Calculated properties

Within DFT (r2SCAN), a Zn atom (with a share of the trapped electrons; neighbours O at 1.95, 2.06 and 2.10 Å; nearest metal Zn at 2.42 Å; 2.85 Å from the defect) at interstitial H (charge -1; as a hydroxyl; nearest metals Zn at 2.6 Å, Zn at 2.7 Å, Zn at 2.9 Å, Ga at 3.0 Å and In at 3.2 Å) in amorphous In-Ga-Zn oxide (In:Ga:Zn = 1:3:6) (remark: a learned potential made the glass; it may ionize in a larger cell; metals trap two of the electrons, and in HSE06 such forms are almost never as stable as charge +1) is found to have an additional s electron count in the atom's sphere compared with its defect-free value of 0.08.
Within DFT (r2SCAN), an In atom (with a share of the trapped electrons; neighbours O at 2.10, 2.18 and 2.40 Å; H at 2.11 Å; nearest metal In at 2.82 Å; 1.4 Å from the defect) at an O vacancy with one H 2.6 Å away (charge -1; as H on metal; the missing O was bonded to 2 In and 1 Ga; the metals nearest to the vacant site are In at 1.4 Å, In at 1.9 Å, Ga at 2.2 Å, In at 3.4 Å and In at 3.4 Å) in amorphous In-Ga-O with In:Ga = 2:1 (remark: a learned potential made the glass; metals trap two of the electrons, and in HSE06 such forms are almost never as stable as charge +1) is found to have an additional s electron count in the atom's sphere compared with its defect-free value of 0.18.
An In atom (with a share of the trapped electrons; neighbours O at 2.07, 2.18, 2.20, 2.37 and 2.37 Å; nearest metal In at 2.83 Å; 2.79 Å from the defect) at interstitial H (charge -1; as a hydroxyl; nearest metals Zn at 2.5 Å, Zn at 2.6 Å, In at 2.8 Å, Ga at 2.9 Å and Zn at 3.1 Å) in amorphous InGaZnO4 with a low mass density of 5.24 g cm⁻³ was studied in DFT (r2SCAN) (remark: a learned potential made the glass; the structure isn't a minimum in HSE06; metals trap two of the electrons, and in HSE06 such forms are almost never as stable as charge +1), where its additional s electron count in the atom's sphere compared with its defect-free value equals 0.05.
A Zn atom (with a share of the trapped electrons; neighbours O at 1.97, 2.00 and 2.05 Å; nearest metal In at 2.55 Å; 1.98 Å from the defect) at an O vacancy with one H 4.0 Å away (charge -1; as H on metal; the missing O was bonded to 4 Zn; the metals nearest to the vacant site are In at 1.9 Å, Zn at 2.0 Å, Zn at 2.0 Å, Zn at 2.0 Å and In at 3.2 Å) in amorphous In-Zn oxide (In:Zn = 1:5) was studied in DFT (r2SCAN) (remark: a learned potential made the glass; it may ionize in a larger cell; metals trap two of the electrons, and in HSE06 such forms are almost never as stable as charge +1), where its additional s electron count in the atom's sphere compared with its defect-free value equals 0.06.